{"compound": "copper dialuminide", "space_group": "I4/mcm", "system": "randomly distributed Sb_Al substitutional defects, 2.9 per 100 lattice sites, or 4% of the Al sites", "method": "DFT-PBEsol", "electronic density of states at the Fermi energy, N(EF) [states/(eV atom)]": 0.32}
{"compound": "InGaZnO4 (amorphous, surface OH: 6.9 nm⁻²)", "system": "band of the Si-H stretch of SiH2 bonded to N and O (the higher in wavenumber of 2 such; one mode per cell) at the reacting site before the step O-SiH2(NHtBu)* + H2O → O-SiH2(OH)* + tBuNH2 (earlier: SiH2(NHtBu)2 binds at O-H and loses NHtBu as tBuNH2), 1.2 nm² cell", "method": "r²SCAN+rVV10", "remark": "one small patch, and a learned potential made the glass", "d_avg of the bonds involved in the stretching mode [Å]": 1.477, "Cartesian spring constant between the bonded atoms along the internuclear axis [eV/Å²]": 16.8}
{"compound": "gaseous Ni(C2H4)(CO)3", "system": "name: tricarbonyl(ethylene)nickel", "method": "G0W0@ωB97X-D3(BJ)//ωB97X-D3(BJ)", "remark": "not checked against measurements", "vertical ionization energy from occupied level 1 (counted from the HOMO, degenerate levels as one) [eV]": 7.9, "vertical ionization energy from occupied level 2 (counted from the HOMO, degenerate levels as one) [eV]": 8.2, "vertical ionization energy from occupied level 3 (counted from the HOMO, degenerate levels as one) [eV]": 9.0, "vertical ionization energy from occupied level 4 (counted from the HOMO, degenerate levels as one) [eV]": 11.1, "vertical ionization energy from occupied level 5 (counted from the HOMO, degenerate levels as one) [eV]": 13.3, "vertical ionization energy from occupied level 6 (counted from the HOMO, degenerate levels as one) [eV]": 14.6}
{"compound": "the gas-phase reaction HfF(OMe)3 → Hf(OMe)3 + F", "method": "a collision-limit estimate on CCSD(T)//PBE0-D3(BJ)", "remark": "not checked against measurements", "log10 of an upper bound on the high-pressure rate constant in s⁻¹ at 200 °C": -55.8, "log10 of an upper bound on the high-pressure rate constant in s⁻¹ at 300 °C": -42.9, "log10 of an upper bound on the high-pressure rate constant in s⁻¹ at 400 °C": -33.8}
{"compound": "HfO2", "space_group": "Pca21", "system": "C on O's site next to Mg on Hf's site, charge +1, spin 1/2, on the O site with 3 Hf at a mean 2.10 Å, about C1 symmetry, nucleus: O with 1 C at 1.39 Å, 1 Mg at 2.13 Å and 2 Hf at 2.29 to 2.64 Å, 1.39 Å from the atom with the most spin", "method": "r²SCAN on HSE06 geometries", "remark": "the electron may be partly the host's own", "¹⁷O quadrupole coupling constant [MHz]": -7.47, "∫(ρ↑ − ρ↓) dV over the atom's Voronoi cell [electrons]": 0.108}
{"compound": "an extra Mn atom in amorphous HfO2", "system": "charge +2, mean over cells", "method": "r²SCAN+rVV10 on r²SCAN geometries", "remark": "not checked against measurements; a learned potential made the glass", "ΔE‡ for 10 Å migration from the lowest-energy site [eV]": 3.02}
{"compound": "CrF3(01-12) at its fivefold site", "system": "reaction Cr* + 3 F* + 2 Sn(acac)2(g) → Cr vacancy + CrF(acac)2(g) + 2 SnF(acac)(g) at a top Cr atom (originally bonded to 5 F), 1.27 nm² cell", "method": "HSE06-D3(BJ)//r²SCAN+rVV10", "remark": "r2SCAN+rVV10 missed its lab check on which materials etch; includes a rearrangement of the surface", "overall reaction energy per atom removed [eV]": 3.91}
{"compound": "wurtzite GaN with Mg on 16.7% of the cation sites and Ta on 8.33% of the cation sites", "system": "stress-free, one quasi-random Ga36Mg8Ta4N48 cell, uniform polarization reversal through the layered hexagonal structure", "method": "DFT (LDA)", "remark": "not checked against measurements", "transition-state energy for polarization switching, relative to the initial polar state [meV per formula unit]": 306.8, "energy of the switched state referenced to the as-built state, dopants staying on the same sites [meV per formula unit]": 4.4, "Ps along c (ΔP/2) [μC/cm²]": 131.1}
{"compound": "Ta4N5", "space_group": "I4/m", "system": "interstitial fluorine (F_{i}) diffusion, on the way F takes a site of N and pushes that atom out, at the highest saddle for diffusion along [001], F next to 2 Ta and 2 N", "method": "DFT-r2SCAN", "minimum F-Ta distance [Å]": 1.91, "minimum F-N distance [Å]": 1.93, "F offset from the nearest ideal N position [Å]": 1.25, "jump length λ of the fluorine atom [Å]": 3.10}
{"compound": "diffusion of the N self-interstitial along the Σ13 (31-40) twin boundary in WC-type TaN", "method": "DFT-PBEsol", "remark": "not checked against measurements", "migration energy barrier in the [0001] direction [eV]": 1.84, "migration energy barrier in the [5-720] direction [eV]": 6.76, "lowest-direction migration energy relative to bulk [eV]": -0.38, "migration barrier in the easiest direction minus the bulk's, plus the segregation energy [eV]": -5.54}
{"compound": "the reaction CH3OH* → CH3O* + H* on Rh(211) precovered with 1.7 acac per nm²", "system": "1.78 nm² cell, acac: acetylacetonate", "method": "RPBE//rev-vdW-DF2", "remark": "the barrier may be too high, as the path starts above the reactants' lowest state; any barrier to entering the layer is left out", "apparent activation energy relative to the gas-phase reactant [eV]": 0.72}
{"compound": "the gas-phase protolysis Rh(EtCp)(chd) + N2H4 → Rh(NH2NH)(chd) + EtCpH", "system": "EtCpH: 1-ethylcyclopentadiene, chd: 1,3-cyclohexadiene", "method": "transition-state theory with Eckart tunneling on ωB97M-V//ωB97X-D3(BJ)", "remark": "this method missed its lab check on rates", "log10(k∞/k_coll) at 100 °C": -28.1, "log10(k∞/k_coll) at 200 °C": -23.2, "log10(k∞/k_coll) at 300 °C": -20.1, "log10(k∞/k_coll) at 400 °C": -17.9}
{"compound": "Si(100)-(2×1) with two H atoms per dimer, one at each end", "system": "C atom (in C5H7NiO2; bonded to H and 2 C) of the adsorbed product of the step Si-H* + Ni(acac)2 → Si-Ni(acac)* + Hacac, coverage 0.85 per nm²", "method": "r²SCAN ΔSCF on r²SCAN+rVV10 geometries", "remark": "not checked against measurements; the product may have lower forms", "core-level C 1s binding-energy shift (relative to C bonded to H and 2 C in gaseous Ni(acac)2) [eV]": -0.99, "initial-state part of the C 1s shift (relative to C bonded to H and 2 C in gaseous Ni(acac)2) [eV]": 0.33, "final-state (screening) part of the C 1s shift (relative to C bonded to H and 2 C in gaseous Ni(acac)2) [eV]": -1.32}
{"compound": "solid Bi(C8H18PS2)3 (C8H18PS2 has SMILES CC(C)CP(=S)([S-])CC(C)C)", "system": "molecular crystal, space group P21/c, 4 formula units per primitive cell", "method": "rev-vdW-DF2", "density [g/cc]": 1.550, "lattice repeat distance along the unique axis [Å]": 10.758}
{"compound": "rutile GeO2:Nb (P42/mnm) with Nb_Ge on 2.08% of Ge sites, 7.5×10²⁰ cm⁻³", "system": "periodic array of neutral dopants, at the undoped r2SCAN lattice, no spin-orbit coupling", "method": "TASK on r²SCAN geometries", "remark": "not checked against measurements", "calculated mean position of the majority-spin Nb d level in the band gap with respect to the valence band top [eV]": 2.74, "calculated majority-spin in-gap Nb d level, bottom relative to E_VBM [eV]": 2.73, "calculated E_top of the majority-spin Nb d gap level − E_VBM [eV]": 2.74, "filling fraction of the majority-spin Nb d state in the bandgap [%]": 100, "share on Nb of the majority-spin Nb d level in the gap [%]": 80}
{"compound": "tantalum disilicide", "space_group": "P6222", "system": "Rh impurity, rich limits set by the pure elements or spontaneous vacancies, ignoring other compounds", "method": "DFT-r2SCAN", "remark": "this method missed its lab check; this route is in doubt", "activation energy for Ta-vacancy-mediated diffusion at equilibrium under Ta-rich conditions, referenced to the most stable site [eV]": 9.78, "equilibrium activation energy for diffusion by the Ta vacancy mechanism, relative to its most stable site (Si-rich limit) [eV]": 7.31}
{"compound": "gaseous NbMe4", "system": "name: tetramethylniobium", "method": "G0W0@ωB97X-D3(BJ)//ωB97X-D3(BJ)", "remark": "not checked against measurements", "vertical ionization energy from occupied level 1 (counted from the HOMO, degenerate levels as one) [eV]": 6.6, "vertical ionization energy from occupied level 2 (counted from the HOMO, degenerate levels as one) [eV]": 9.6, "vertical ionization energy from occupied level 3 (counted from the HOMO, degenerate levels as one) [eV]": 10.0, "vertical ionization energy from occupied level 4 (counted from the HOMO, degenerate levels as one) [eV]": 10.3, "vertical ionization energy from occupied level 5 (counted from the HOMO, degenerate levels as one) [eV]": 13.4, "vertical ionization energy from occupied level 6 (counted from the HOMO, degenerate levels as one) [eV]": 13.9}
{"compound": "unsupported 8-cation-layer Hf0.5Zr0.5O2 (011) slab cleaved from the monoclinic P21/c phase", "system": "Hf and Zr in alternate planes, with 3 NH3 taken up on each face per 38 Å² cell", "method": "r²SCAN+rVV10", "remark": "not checked against measurements; sensitive to the arrangement of H", "mean d(cation–OH) for OH bonded to 1 cation on the face with higher E_vac [Å]": 2.12, "average net Bader charge of OH with 1 cation neighbor at the higher-vacuum-level surface [e]": -0.73}
{"compound": "aqueous equilibrium [Ni(C10H12N2O8)(H2O)]²⁻ ⇌ [Ni(C10H12N2O8)(OH)]³⁻ + H⁺", "system": "ligand, in any protonation state: ethylenediaminetetraacetate", "method": "ωB97M-V/SMD//B3LYP-D4 with 12 explicit outer waters", "remark": "this method missed its lab check; the method's mean absolute error on like measurements is 1.6 log units; a species may have a lower form", "pKa (25 °C)": 12.9, "standard-state reaction Gibbs free energy (25 °C) [kJ/mol]": 73.5}
{"compound": "4H-silicon carbide", "space_group": "P63mc", "system": "phosphorus–vacancy complex (PSi–VSi), 4H polytype, charge -1, Cs symmetry, local vibrational mode: the highest of 2, mainly a stretch of C-P", "method": "PBEsol at r²SCAN's lattice", "harm. freq. [1/cm]": 1011}
{"compound": "Ru", "space_group": "Fm-3m", "system": "in tension along [110], other stresses relaxed", "method": "RPBE", "true tensile stress at 1% strain [GPa]": 4.38, "true tensile stress at 2.5% strain [GPa]": 10.2}
{"compound": "wurtzite GaN", "space_group": "P63mc", "system": "vacancy of Ga next to interstitial F, net spin 0 μB at charge -2 and 1 μB at charge -3", "method": "HISS", "remark": "a lower electronic state was found; one charge is never the lowest (negative U); one vibration describes it poorly; such barriers missed their lab check, and real ones can be far lower", "classical thermal barrier for electron capture from the 1D configuration-coordinate model, starting charge state -2 [eV]": 0.92, "ΔEb for hole capture, q = -3 (classical, from potential energy curves along the configuration coordinate) [eV]": 0.04}
{"compound": "Zn_4/ML-MoS2 (ML = monolayer)", "system": "unreacted with the surface", "method": "DFT-PBEsol", "remark": "the same calculation in r2SCAN+rVV10 missed its lab check", "total energy difference, heaped or upright configuration minus flat-lying configuration [eV]": -0.11}
{"compound": "a-Si2N2O slab carrying 1.7 NH2, 3.4 OH and 3.4 NH per nm² of surface", "system": "etch step (*N)(*O)2SiF + HCl(g) → (*N)(*O)SiClF + *OH (HCl breaking the Si-O back bond), at the Si that starts bonded to F at 1.59, O at 1.62, O at 1.62 and N at 1.70 Å, whose 1.62 Å bond breaks, 1.18 nm² cell", "method": "HSE06-D3(BJ)//r²SCAN+rVV10", "remark": "not checked against measurements; its edge-sharing tetrahedra may be unusually reactive; one patch of a glass that a learned potential made; one site of one small amorphous model; the surface is metastable, as it has a lower form", "reaction energy from separated reactants to product [eV]": 0.17}